crystal; system; functional; remark; effective correlation energy U [eV]
interstitial O2 molecule in InGaZnO4 (amorphous, low density, 5.24 g/cm³); next to a void, where at charge 0 it settles as molecular O2 in the triplet state, both O atoms lacking bonds to metal cations; HSE06 (relaxed in HSE06); "a learned potential made the glass; not checked against measurements, and a related check on crystals missed; one site in one model"; -0.14